Computed values

monoclinic ZrO₂, substitutional Si on the Zr site adjacent to substitutional C on the O site (SiZr–CO), charge -1, spin 1/2, on the O site with 4 Zr at a mean 2.21 Å, about C1 symmetry, nucleus: Zr with 6 O at 2.03 to 2.35 Å and 1 C at 2.35 Å, 2.35 Å from the atom with the most spin by r²SCAN on HSE06 geometries (remark: this charge is never the stable one; the isotropic part lacks core polarization; in a test radical the isotropic part was over 25% off the all-electron value) -> b(⁹¹Zr) (axial hf coupling, A∥ = a + 2b) -3.64 MHz